Computed values

crystal	symmetry	method	remark	ΔH_f [eV atom⁻¹]
Zr₄TiHf₃N₂	Fmmm	optB86b-vdW	doubtful: it includes the strain energy of another functional's geometry	-0.80